DFT results

SCAN+rVV10 gives a Ta dopant on an Al site (TaAl) (13-fold site) in Al2Fe3Si3 (P-1) (1 in 8) (remark: doubtful) a calculated E_LUMO − E_HOMO of 0.000 eV.
SevenNet-l3i5 (machine-learned potential) gives C2Ga2MnV3 (P3m1) an isotropic shear modulus μ (Hill approximation) of 49.26 GPa, an E_VRH of 134.0 GPa, an elastic stiffness coefficient c11 of 225.9 GPa, an elastic stiffness coefficient c12 of 125.1 GPa, an elastic stiffness coefficient c13 of 135.1 GPa and an elastic stiffness coefficient c33 of 198.0 GPa.
r²SCAN predicts that the (110) facet of wolframite-type scandium orthotantalate (7.3 Å film) has a calculated band gap Eg of 3.95 eV.
MACE-MPA-0 (machine-learned potential) predicts that the (11-20) facet of As2NaPb2Rb (P3m1) (10.7 Å film) has a γ_surf of 0.31 J/m².
PET-OMat-S (machine-learned potential) gives Al3GaGe2Rh4 (Cm) an isotropic shear modulus μ (Hill approximation) of 48.47 GPa, an E_VRH of 130.7 GPa, an ω_max(Γ) of the simulation cell of 332.8 1/cm, an alloy formation enthalpy from the P-3m1 parent compounds Rh2Ga2Ge and Rh2Al2Ge of -0.950 meV per atom, a Poisson's ratio νH in the Hill approximation of 0.348 and an isotropic aggregate VP of 5.287 km/s.
optPBE-vdW gives the (11-20) facet of N4Nb2WZr (P3m1) (5.9 Å film) a density of states N(E) averaged over approximately EF ± 0.2 eV of 0.609 states/eV per atom.
AM05 gives BaCd2Hg2Sr (Imm2) (remark: doubtful: it includes the strain energy of another functional's geometry) an alloy formation enthalpy from the F-43m parent compounds BaSrHg4 and BaSrCd4 of -14.48 meV per atom.
rVV10 predicts that a neutral vacant Te site (VTe) (site 3 of 3) in MoSeTe3Zr (P3m1) (24-atom cell) (remark: doubtful: the average over energy may be far from the value at the Fermi level itself, and can even change the other way) has a density of states N(E) averaged over approximately EF ± 0.4 eV of 0.326 states/eV per atom.
r²SCAN gives NiAg8 (I4/mmm) a unit cell dimension a of 8.604 angstrom and a c lattice constant of 4.011 angstrom.
r²SCAN gives the (001) facet of CrHf2N3 (Immm) (13.8 Å film) a total magnetic moment per atom of 0.52 μB per atom.
mBEEF gives Ag5Al7Sr (Imm2) a density of states N(E) averaged over approximately EF ± 0.4 eV of 0.240 states/eV per atom.
GGA-PBEsol predicts that distrontium stannate (Fddd) has an isotropic shear modulus μ (Hill approximation) of 28.93 GPa, an E_VRH of 77.14 GPa, a Poisson's ratio νH in the Hill approximation of 0.333, an isotropic aggregate VP of 4.865 km/s, an aggregate shear-wave velocity VS of 2.434 km/s and a Debye temperature from elastic constants of 313.8 K.
GGA-PBEsol gives α-gadolinium(III) sulfide a highest spin magnetic moment among all atomic sites of 6.926 μB.
DFT-LDA predicts that MnSb2Zr5 (I4/mcm) has a density of states N(E) averaged over approximately EF ± 0.4 eV of 1.011 states/eV per atom, a near-EF spin polarization of 10.78 % and a highest spin magnetic moment among all atomic sites of 1.296 μB.
PET-MAD-S 1.6 (machine-learned potential) gives the (100) surface of HfWSi (Pnma) (13.8 Å film) a γ_surf of 3.40 J/m².
GGA-PBEsol gives the (100) facet of ordered PbSe0.4Te0.6 (I4/mmm) (4.5 Å film) a γ_surf of 0.25 J/m².
WC predicts that a neutral Ga vacancy (next to 2 As and 2 Sb) in Ga4PAs2Sb (P-4m2) (32-atom cell, from the pure elements) (remark: doubtful: it includes the strain energy of another functional's geometry) has a ΔEf of 1.91 eV.
r²SCAN predicts that Mg2NiY (Cmcm) has a V/N of 20.7 Å³ per atom.
r²SCAN gives Al8AsP3Sb4 (C2) a V/N of 24.9 Å³ per atom.
rMS-RPBEl predicts that the (11-20) facet of Al3Zn2 (P-3m1) (9.8 Å film) (remark: doubtful: it includes the strain energy of another functional's geometry) has a γ_surf of 0.91 J/m².
r²SCAN+rVV10 gives F substituting for O (site 3 of 4) in Ca3Mn2O7 (Cmc21) (1 in 28) (remark: not the ground state; doubtful: it includes the strain energy of another functional's geometry) a substitution energy of -1.26 eV.
vdW-DF2 predicts that the (10-10) surface of Cs2SnCl6 (P-3m1) (6.2 Å film) has a CBM depth below vacuum of 3.73 eV.
DFT-LDA gives a neutral vacant S site (VS) in CFNSSn (Pnma) (40-atom cell) a calculated width of the largest electronic gap close to EF of 2.514 eV and a calculated E_LUMO − E_HOMO of 2.514 eV.
HSE predicts that the (11-20) surface of GaAl2BP4 (P3m1) (5.5 Å film) has a mean nearest-neighbour (NN) spacing of 2.176 angstrom, a film thickness (nucleus to nucleus) of 4.278 angstrom and a closest atom–atom distance of 1.892 angstrom.
WC predicts that a neutral vacant Sr site (VSr) in Cl2FHSr2 (P-4m2) (24-atom cell) has a net spin magnetization integrated over the cell of 2 μB.
GGA-PBEsol gives Sc4SiGeS2 (P2/m) a V/N of 18.5 Å³ per atom.
HSE gives neutral antisite Ag on the Zn sublattice (AgZn) in Ag3LaZn2 (P6/mmm) (36-atom cell) a density of states N(E) averaged over approximately EF ± 0.4 eV of 0.479 states/eV per atom.
PBEsol+D3(BJ) predicts that Sn substituting for As (site 1 of 2) in Ga4As3Sb (Pmm2) (1 in 12) has a calculated E_LUMO − E_HOMO of 0.000 eV.
r²SCAN+D3(BJ) gives a neutral Se vacancy in TiSnS2Se2 (P-3m1) (54-atom cell, from the pure elements) a ΔEf of 1.50 eV.
TPSS gives neutral antisite P on the Al sublattice (PAl) (site 1 of 6) in Al6AsP3Sb2 (P3m1) (48-atom cell) a calculated width of the largest electronic gap close to EF of 0.278 eV and a calculated E_LUMO − E_HOMO of 0.278 eV.
r²SCAN+D3(BJ) predicts that the (11-20) facet of AlAs2B (R3m) (7.3 Å film) has an E_vac − E_VBM of 5.37 eV.
PET-MAD-S 1.6 (machine-learned potential) predicts that neutral antisite Mg on the Ga sublattice (MgGa) in Ga2MgPd5 (I4/mmm) (32-atom cell, from the pure elements) has a ΔEf of -0.05 eV.